Simulation summary

Task: estimate the r2SCAN ΔSCF result for a Ga atom (neighbours O at 1.83, 1.83, 1.83 and 1.92 Å; nearest metal In at 2.93 Å) in amorphous InGaZnO$_4$ cooled from the melt at 3 K/ps (defect-free, quenched sample 7) (remark: not checked against measurements; a learned potential made the glass).
Answer: Ga 2p core-level binding energy shift relative to the Ga average in the defect-free film 0.34 eV

Task: estimate the r2SCAN ΔSCF result for a Ga atom (neighbours O at 1.84, 1.86, 1.87 and 1.89 Å; nearest metal Ga at 3.02 Å; 3.1 Å from the defect) at interstitial H (charge +1; as a hydroxyl; nearest metals In at 2.7 Å, Ga at 2.7 Å, In at 2.7 Å, Ga at 2.8 Å and In at 2.9 Å) in indium gallium oxide (amorphous, 1 In per 1 Ga) (remark: not checked against measurements; a learned potential made the glass; includes a lasting rearrangement of the glass; without the cell's charged background, about 0.2 eV higher per unit of positive charge).
Answer: Ga 2p core-level binding energy shift relative to the Ga average in the defect-free film 0.37 eV

Task: estimate the LAK ΔSCF on r2SCAN geometries result for the nearest metal to an H on metal at interstitial H (charge -1) in In-Ga-Zn oxide (amorphous, 1:3:2 metal atomic ratio) (remark: not checked against measurements; a learned potential made the glass; without the cell's charged background, about 0.2 eV higher per unit of positive charge; some sites include a lasting rearrangement of the glass; most sites probably have a lower form).
Answer: mean Ga 2p core-level binding-energy shift over 6 Ga sites (relative to the Ga mean in the defect-free film) -0.30 eV, lowest shift in Ga 2p core-electron binding energy (ΔCEBE) among 6 gallium sites, measured from the gallium mean in the defect-free film -0.74 eV, shift in Ga 2p core-electron binding energy (ΔCEBE) from the Ga average of the film without defects, maximum of 6 gallium sites 0.08 eV, Ga 2p core-level shift (CLS) from the mean Ga 2p binding energy of the defect-free film, averaged over the 3 sites with 3 O and 1 H nearest neighbours -0.39 eV, Ga 2p core-level shift (CLS) from the mean Ga 2p binding energy of the defect-free film, averaged over the 3 sites with 4 O and 1 H nearest neighbours -0.21 eV and mean In 3d core-level binding-energy shift over 4 In sites (relative to the In mean in the defect-free film) -0.09 eV

Task: estimate the r2SCAN ΔSCF result for a Ga atom (with a share of the trapped electrons; neighbours O at 1.84, 1.87 and 1.87 Å; nearest metal Ga at 2.44 Å; 1.49 Å from the defect) at an O vacancy (charge 0; the missing O was bonded to 3 Ga; nearest metals Ga at 1.5 Å, Ga at 1.6 Å, Ga at 2.2 Å, Ga at 3.4 Å and Ga at 3.7 Å) in amorphous Ga-Zn oxide (Ga:Zn = 5:1) (remark: not checked against measurements; a learned potential made the glass).
Answer: Ga 2p core-level binding energy shift relative to the Ga average in the defect-free film -0.42 eV

Task: estimate the HSE06 ΔSCF on r2SCAN geometries result for Zn on Ga's site in CuAu-I ordered InGaAs2 (P-4m2) (In and Ga in alternate (001) planes (the real alloy is mostly random), charge -1, atom: Ga with 4 As at 2.44 to 2.49 Å, 4.2 Å from the defect) (remark: such values missed their lab check, which had only other elements; one k-point can split like atoms by about 0.3 eV).
Answer: Ga 2p core-level shift relative to the perfect crystal -0.27 eV

Q: What does LAK ΔSCF on r2SCAN geometries give for a metal with a share of the trapped electrons at an O vacancy holding one H (charge -1; with two electrons trapped on metals) in In-Ga-Zn oxide (amorphous, 1:4:1 metal atomic ratio) (remark: not checked against measurements; a learned potential made the glass; without the cell's charged background, about 0.2 eV higher per unit of positive charge; some sites may ionize in a larger cell; some sites include a lasting rearrangement of the glass; most sites are probably less stable than at charge +1)?
A: The mean Ga 2p core-level binding-energy shift over 7 Ga sites (relative to the Ga mean in the defect-free film) is -0.60 eV, the lowest shift in Ga 2p core-electron binding energy (ΔCEBE) among 7 gallium sites, measured from the gallium mean in the defect-free film is -1.05 eV and the shift in Ga 2p core-electron binding energy (ΔCEBE) from the Ga average of the film without defects, maximum of 7 gallium sites is 0.18 eV.

Q: What does HSE06 ΔSCF on r2SCAN geometries give for a Ga atom (neighbours O at 1.82, 1.86, 1.89, 2.02 and 2.14 Å; nearest metal Zn at 3.01 Å) in In-Ga-Zn oxide (amorphous, 1:2:1 metal atomic ratio) (defect-free, quenched sample 3) (remark: not checked against measurements; a learned potential made the glass)?
A: The Ga 2p core-level binding energy shift relative to the Ga average in the defect-free film is 0.34 eV.

Q: What does HSE06 ΔSCF on r2SCAN geometries give for interstitial O in wurtzite GaN (P63mc) (charge 0, atom: Ga with 1 O at 1.81 Å and 3 N at 1.91 to 1.94 Å, 1.8 Å from the defect) (remark: such values missed their lab check, which had only other elements)?
A: The Ga 2p core-level shift relative to the perfect crystal is 0.03 eV.

Q: What does HSE06 ΔSCF on r2SCAN geometries give for vanadium (V, which isn't a vacancy) on Ga's site in β-Ga2O3 (C2/m) (charge +2, on the Ga site with 4 O at 1.84 to 1.87 Å, atom: Ga with 4 O at 1.82 to 1.93 Å, 3.1 Å from the defect) (remark: such values missed their lab check, which had only other elements)?
A: The gallium 2p core-electron binding energy minus its value at the same site in the defect-free lattice is 0.96 eV and the Ga 2p binding energy minus its site-averaged value in the defect-free lattice is 1.01 eV.

Task: estimate the HSE06 ΔSCF result for a Ga atom (bonded to 3 N at 2.02 to 2.04 Å and 1 Al at 2.61 Å; 1.5 Å from the defect's centre; 0.7 Å into the Al0.25Ga0.75N from the interface at the Ga face (0001) of Al0.25Ga0.75N) at an O vacancy (charge 0; 0.8 Å into the amorphous Al2O3 from the interface at the Ga face (0001) of Al0.25Ga0.75N) in a stack of Al$_2$O$_3$ film on the Al$_{0.25}$Ga$_{0.75}$N(0001) substrate (remark: atoms' shifts narrowly missed their lab check; one small model of the interface; the glass has partly ordered).
Answer: Ga 2p binding energy minus its average over interior sites of the Al$_{0.25}$Ga$_{0.75}$N without the defect -0.55 eV

Q: What does HSE06 ΔSCF on r2SCAN geometries give for a Ga atom (neighbours O at 1.82, 1.82, 1.83 and 1.90 Å; nearest metal In at 2.90 Å) in amorphous In-Ga-Zn oxide (In:Ga:Zn = 1:1:2) (defect-free, quenched sample 4) (remark: not checked against measurements; a learned potential made the glass)?
A: The Ga 2p core-level binding energy shift relative to the Ga average in the defect-free film is -0.33 eV.

Task: estimate the HSE06 ΔSCF on r2SCAN geometries result for a Ga atom (with a share of the trapped electrons; neighbours O at 1.88, 1.89 and 1.90 Å; nearest metal Ga at 2.56 Å; 1.6 Å from the defect) at an O vacancy (charge 0; the missing O was bonded to 2 Ga and 1 Zn; nearest metals Ga at 1.6 Å, Ga at 1.6 Å, Zn at 2.9 Å, Zn at 3.4 Å and Zn at 3.4 Å) in amorphous Ga-Zn oxide (Ga:Zn = 1:2) (remark: not checked against measurements; a learned potential made the glass; includes a lasting rearrangement of the glass).
Answer: Ga 2p core-level binding energy shift relative to the Ga average in the defect-free film -0.21 eV

Task: estimate the HSE06 ΔSCF on r2SCAN geometries result for a Ga atom (neighbours O at 1.84, 1.84, 1.86 and 1.89 Å; nearest metal In at 2.99 Å) in amorphous In-Ga-Zn oxide (In:Ga:Zn = 4:2:3) (defect-free, quenched sample 1) (remark: not checked against measurements; a learned potential made the glass).
Answer: Ga 2p core-level binding energy shift relative to the Ga average in the defect-free film 0.13 eV

Q: What does PBEsol ΔSCF on HSE06 geometries give for a Ga atom (bonded to 1 H at 1.54 Å and 3 N at 1.97 to 2.00 Å; 0.7 Å into the GaN from the interface) in a stack of Si3N4 on GaN(1-100) (remark: atoms' shifts narrowly missed their lab check; one small model of the interface)?
A: The Ga 2p core-level shift with respect to the mean binding energy in the GaN interior is -0.23 eV, the initial-state Ga 2p CLS (vs. GaN interior average) is -0.18 eV and the core-hole screening contribution to the Ga 2p shift with respect to the average line in the interior of the GaN is -0.05 eV.

Task: estimate the HSE06 ΔSCF on r2SCAN geometries result for a Ga atom (with a share of the trapped electrons; neighbours O at 1.87, 1.90 and 1.97 Å; nearest metal In at 2.75 Å; 1.62 Å from the defect) at an O vacancy (charge 0; the missing O was bonded to 2 In and 1 Ga; nearest metals Ga at 1.6 Å, In at 1.9 Å, In at 2.4 Å, Ga at 3.0 Å and Ga at 3.4 Å) in indium gallium oxide (amorphous, 1 In per 2 Ga) (remark: not checked against measurements; a learned potential made the glass).
Answer: Ga 2p core-level binding energy shift relative to the Ga average in the defect-free film -0.34 eV

Task: estimate the LAK ΔSCF on r2SCAN geometries result for a Ga atom (neighbours O at 1.83, 1.86 and 1.92 Å; H at 1.56 Å; nearest metal Zn at 2.85 Å; 1.56 Å from the defect) at interstitial H (charge -1; as H on metal; nearest metals Ga at 1.6 Å, Zn at 2.6 Å, Zn at 2.9 Å, Zn at 3.0 Å and Zn at 3.0 Å) in In-Ga-Zn oxide (amorphous, 1:1:4 metal atomic ratio) (remark: not checked against measurements; a learned potential made the glass; usually not the lowest form at this charge; without the cell's charged background, about 0.2 eV higher per unit of positive charge).
Answer: Ga 2p core-level binding energy shift relative to the Ga average in the defect-free film -0.08 eV